Simulation summary

Neutral antisite Ru on the Co sublattice in CoRuMgSi (F-43m) (32-atom supercell) was studied in HSE06, where its mean density of states in a window of roughly ±0.4 eV centred on E_F equals 0.288 states/eV per atom.

Within LDA, Si substituting for As in Ga6P4AsSb (Pm) (1 out of 4) (remark: doubtful: it includes the strain energy of another functional's geometry) is found to have an energy of substitution of 0.97 eV.

Br substituting for Se (next to 3 In) in SnIn4Se8 (R3m) (1 out of 16) was studied in PBEsol, where its mean density of states in a window of roughly ±0.4 eV centred on E_F equals 0.131 states/eV per atom.

Vanadium substituting for W in WMg3O6 (P2_1/c) (1 out of 4) was studied in DSH (remark: doubtful: the k-mesh, or the interpolation on it, may be too coarse), where its computed occupied-unoccupied gap equals 1.090 eV.

Within r2SCAN+SOC, a neutral Y self-interstitial in InAu2Y2 (P4/mbm) (pure-element reservoirs, 30-atom supercell) is found to have an E_f of 1.51 eV.

Within LDA, the (100) surface of Rb2CdFCl3 (Immm) (11.1 Å film) is found to have a CBM depth below vacuum of 3.19 eV.

Within HSE06, the (11-20) surface of LaIrSbO6 (P312) (10.6 Å film) is found to have an E_vac − E_VBM of 5.54 eV.

A neutral Ga vacancy (4-fold site) in Ga3Zn4Ba2Si (P-4m2) (pure-element reservoirs, 30-atom supercell) was studied in r2SCAN+SOC (remark: doubtful: it includes the strain energy of another functional's geometry), where its E_f equals 0.43 eV.

An isolated sheet of PtSn2S6 (R-3) (number of layers: 1) was studied in TASK, where its CBM depth below vacuum equals 4.36 eV.

Within GAM, Ag substituting for Pt (next to 4 Co, 4 Mn, 2 Ni and 2 Pt) in Mn3Co2Pt2Ni5 (Pm) (1 in 4) (remark: doubtful: it includes the strain energy of another functional's geometry) is found to have an energy of substitution of 1.30 eV.

Al2Fe (Fd-3m) was studied in HSE06, where its mean density of states in a window of roughly ±0.4 eV centred on E_F equals 0.307 states/eV per atom.

The (110) face of AlCo2Mo (P4/mmm) (thickness t = 3.8 Å) was studied in MS1, where its work function equals 4.53 eV.